Y₃Cu₂Au [P4/mmm]
functional: DFT (r2SCAN)
interband imaginary permittivity ε″ at 0.5 eV: 58
interband imaginary permittivity ε″ at 0.75 eV: 47
interband imaginary permittivity ε″ at 1 eV: 33
interband imaginary permittivity ε″ at 1.25 eV: 14
interband imaginary permittivity ε″ at 1.5 eV: 7.0
interband imaginary permittivity ε″ at 2 eV: 5.5

Y₂ScNiCu₂Al₃ [Amm2]
functional: DFT (r2SCAN)
interband imaginary permittivity ε″ at 0.5 eV: 50
interband imaginary permittivity ε″ at 0.75 eV: 34
interband imaginary permittivity ε″ at 1 eV: 28
interband imaginary permittivity ε″ at 1.25 eV: 21
interband imaginary permittivity ε″ at 1.5 eV: 20
interband imaginary permittivity ε″ at 2 eV: 19

Ti4Sb2AsP [P-3m1]
functional: DFT (r2SCAN)
principal EFG component Vzz at the Sb site: -7.88 ×10²¹ V/m²
EFG asymmetry parameter η at the Sb site: 0.00
Sb quadrupolar coupling constant CQ (absolute value): 104 MHz
position of the highest-frequency peak in the antimony NQR spectrum: 31.1 MHz
principal EFG component Vzz at the As site: 2.01 ×10²¹ V/m²
EFG asymmetry parameter η at the As site: 0.00

Rb₂CuTaSe₄ [Fddd]
functional: r2SCAN+rVV10
Se 4p-band center vs. VBM (occupied states): -2.25 eV

Y₂Ni₂Cu [Immm]
functional: DFT (r2SCAN)
unscreened free-electron (Drude) plasma energy: 3.49 eV
minimum principal-axis bare plasma energy ħω_p,min: 2.74 eV
lowest plasmon energy: 12.90 eV
plasmonic quality factor −ε1/ε2 at 633 nm: 0.01
solar absorptance αs (opaque): 40 %
visible light transmittance of a 10 nm film: 22 %

CaCr₂Al₁₀ [P4/nmm]
functional: DFT (r2SCAN)
average Bader charge of Ca: 1.33 e
average Bader charge of Cr: -0.69 e
average Bader charge of Al: 0.01 e

BFO [Pm]
functional: r2SCAN+U
convex hull distance ΔE_hull: 9 meV atom⁻¹
ρ_calc: 7.66 g/cm^3
ΔEf with SOC: -1.435 eV/atom
measured: BiFeO3 (R3c): density = 8.38 g/cm³ (bulk)

SrLa₂RhO₆ [P2₁/c]
functional: DFT (r2SCAN)
bulk modulus divided by modulus of rigidity: 3.02
longitudinal wave speed cL: 5.54 km/s
vt: 2.66 km/s
mean acoustic wave velocity: 2.99 km/s
Debye temperature θD: 365 K
minimum phonon thermal conductivity: 1.0 W/m-K